First-principles data

* Zr-O bond-breaking step in wet etching of ZrO2 (modeled by the Zr(OH)3-OZr(OH)3 cluster) by liquid water, 1 extra explicit H2O, pure water, hydrolysis: ωB97M-V/SMD//B3LYP-D4 (remark: this method missed its lab check; the metal has fewer neighbors than in many solids, so may react far more easily than its film; the metal may hold too few waters; ωB97M-V's barriers on metals are below measured ones; forms with a further bridge, which can be much lower, were left out) activation free energy at 25 °C (largest rise from the reactants or any earlier minimum) 50.1 kJ mol⁻¹, common logarithm of the transition-state theory (TST) rate per bond per second in pure water at 25 °C 4.0
* HCl attack on an AlCl2(H2O)-SbH2 cluster representing AlSb with Al–Sb bond rupture in aqueous medium, microsolvated by 3 additional H2O, c(preassociated etchant) = 1 mol/L, direct path without an adduct: r2SCAN-D4/SMD//B3LYP-D4 (remark: this method missed its lab check; the metal has fewer neighbors than in many solids, so may react far more easily than its film; the metal may hold too few waters; ωB97M-V's barriers on metals are below measured ones) activation free energy at 25 °C (largest rise from the reactants or any earlier minimum) 62.6 kJ mol⁻¹, decadic logarithm of the Eyring–Polanyi rate per bond in s⁻¹ at 25 °C with the pre-formed etchant complex at 1 mol dm⁻³ 1.8
* SiH2(GeH3)-GeH3 + Cl2 reaction in water (Si–Ge bond oxidation, cluster model of SiGe), 3 extra explicit waters, c(etchant) = 1 mol/L, oxidation in one step: r2SCAN-D4/SMD//B3LYP-D4 (remark: this method missed its lab check; ωB97M-V's barriers for Ge and SiGe are far above those from measured etch rates) activation free energy at 25 °C (largest rise from the reactants or any earlier minimum) 68.4 kJ mol⁻¹, log10 k (Eyring, per bond, k in s⁻¹, 25 °C, 1 M etchant) 0.8
* HCl attack on a Zr(OH)F2-OZr(OH)3 cluster representing ZrO2 with Zr–O bond rupture in aqueous medium, microsolvated by 3 additional waters, etchant at 1 mol L⁻¹ with its components already associated, alternative to the lowest-energy path found, new group first adds to the metal: LC-ωPBE-D3(BJ)/SMD//B3LYP-D4 (remark: this method missed its lab check; the metal has fewer neighbors than in many solids, so may react far more easily than its film; the metal may hold too few waters; ωB97M-V's barriers on metals are below measured ones; forms with a further bridge, which can be much lower, were left out) activation free energy at 25 °C (largest rise from the reactants or any earlier minimum) 66.8 kJ mol⁻¹
* aqueous cleavage of the Si-H bond of SiH(NH2)2-H (a cluster model of hydrogen-rich nitride or polysilazane) by F⁻, 3 added explicit waters, c(etchant) = 1 mol/L, associative path instead of the lowest path located: DLPNO-CCSD(T)/CBS//B3LYP-D4 plus ωB97M-V/SMD solvation (remark: this method missed its lab check) activation free energy at 25 °C (largest rise from the reactants or any earlier minimum) 104.8 kJ mol⁻¹
* aqueous cleavage of the Si-O bond of Si(OH)3-OB(OH)3⁻ (a cluster model of borosilicate glass) by two HF, associative mechanism, not the lowest pathway located, 3 additional explicit waters, preformed etchant complex at 1 mol/L: ωB97M-V/SMD//B3LYP-D4 (remark: this method missed its lab check) activation free energy at 25 °C (largest rise from the reactants or any earlier minimum) 63.7 kJ mol⁻¹
* aqueous cleavage of the Ge-H bond of Ge(GeH3)3-H (a cluster model of germanium) by F⁻ with NH4⁺, microsolvated by 3 additional H2O, c(preassociated etchant) = 1 mol/L, direct path without an adduct: ωB97M-V/SMD//B3LYP-D4 (remark: this method missed its lab check; ωB97M-V's barriers for Ge and SiGe are far above those from measured etch rates) activation free energy at 25 °C (largest rise from the reactants or any earlier minimum) 150.1 kJ mol⁻¹, decadic logarithm of the Eyring–Polanyi rate per bond in s⁻¹ at 25 °C with the pre-formed etchant complex at 1 mol dm⁻³ -13.5
* the aqueous cleavage of the W-O bond of WO2(OH)-OWO2OH (a cluster model of WO3) by H3PO4, no further explicit waters, etchant at 1 mol/L, an alternative to the lowest path found, a path on which the metal first binds the new group: r2SCAN-D4/SMD//B3LYP-D4 (remark: this method missed its lab check; the metal has fewer neighbors than in many solids, so may react far more easily than its film; the metal may hold too few waters; ωB97M-V's barriers on metals are below measured ones; forms with a further bridge, which can be much lower, were left out) activation free energy at 25 °C (largest rise from the reactants or any earlier minimum) 33.0 kJ mol⁻¹
* aqueous cleavage of the Si-N bond of Si(OSiH3)3-NHSiH3 (a cluster model of silicon oxynitride) by HO2⁻ (keeping its O-O bond), associative attack at 1 molar etchant, with 3 more water molecules included explicitly: ωB97M-V/SMD//B3LYP-D4 (remark: this method missed its lab check; ωB97M-V's Si-N barriers are far below those from measured etch rates) activation free energy at 25 °C (largest rise from the reactants or any earlier minimum) 29.6 kJ mol⁻¹, log10 k (Eyring, per bond, k in s⁻¹, 25 °C, 1 M etchant) 7.6, base-10 logarithm of the second-order rate constant per bond in L/(mol·s) from the Eyring equation at 25 °C and infinite dilution 7.6
* Si–N bond-breaking reaction between H3PO4 and Si(NH2)2(OH)-NHSiH3 (silicon nitride in the cluster approximation) under aqueous conditions, 3 added explicit waters, c(etchant) = 1 mol/L, associative path instead of the lowest path located: ωB97M-V/SMD//B3LYP-D4 (remark: this method missed its lab check; ωB97M-V's Si-N barriers are far below those from measured etch rates) activation free energy at 25 °C (largest rise from the reactants or any earlier minimum) 55.7 kJ mol⁻¹
* cleavage of the Si–O bond in Si(CH2CH2CF3)(CH3)2-OSiH3 (a model cluster for a silylated oxide or low-k dielectric) by aqueous OH⁻, associative attack at 1 molar etchant, with 3 more water molecules included explicitly: ωB97M-V/C-PCM//B3LYP-D4 (remark: this method missed its lab check) activation free energy at 25 °C (largest rise from the reactants or any earlier minimum) 68.3 kJ mol⁻¹, log10 k (Eyring, per bond, k in s⁻¹, 25 °C, 1 M etchant) 0.8
* cleavage of the Sc–O bond of Sc(OH)2(H2O)–OSi(OH)3, a molecular model of scandium silicate, by HF together with H3O⁺ in water, via initial addition of the incoming ligand to the metal, 1 M etchant as a preformed complex, 3 added explicit waters: ωB97M-V/C-PCM//B3LYP-D4 (remark: this method missed its lab check; the metal has fewer neighbors than in many solids, so may react far more easily than its film; the metal may hold too few waters; ωB97M-V's barriers on metals are below measured ones; forms with a further bridge, which can be much lower, were left out) activation free energy at 25 °C (largest rise from the reactants or any earlier minimum) 51.2 kJ mol⁻¹, decadic logarithm of the Eyring–Polanyi rate per bond in s⁻¹ at 25 °C with the pre-formed etchant complex at 1 mol dm⁻³ 3.8